Q: What does r2SCAN+rVV10 give for tetragonal (P42/nmc) ZrO2 with Al on 12.5% of the cation sites and compensating vacancies on 3.12% of the O sites, with the dopants filling adjacent cation planes in turn, normal to the polar phase's a axis (Zr28Al4O62 cell at its equilibrium lattice parameters)?
A: The calculated density is 5.730 g cm⁻³ and the effective frequency of the polar lattice vibrations is 244 cm-1.

Task: estimate the scalar-relativistic r2SCAN result for a pair of neutral O and I atoms in vacuum (lowest electronic state found, unrestricted calculation).
Answer: excess of α over β electrons at an interatomic distance of 1.8 Å 1